| Compound | Space group | System | Theory | Remark | Result |
|---|---|---|---|---|---|
| TiSi (titanium monosilicide) | Pnma, #62 | interstitial Nb (Nb_i) diffusion, a > c > b | r2SCAN | - | QTAIM charge of Nb in the ground-state configuration 0.91 e; local magnetic moment on Nb in the most stable configuration 0.01 μB; ground-state relaxation volume 25.6 Å3; shortest Nb-Si distance in the lowest-energy state 2.58 Å; shortest Nb-Ti distance in the lowest-energy state 3.20 Å |
| Nb interstitial in a-Ta75Si25 | - | inserted into the largest voids, then relaxed, average over sites | r2SCAN | a learned potential made the glass | QTAIM charge of Nb at the saddle point of the hop with the smallest migration barrier 0.20 e; Bader volume of Nb at the saddle point of the lowest-barrier hop 16.3 Å3; magnetic moment of Nb at the saddle point of the lowest-barrier hop 0 μB; d_min(Nb–X), X = any atom, at the lowest-energy-barrier saddle point 2.52 Å |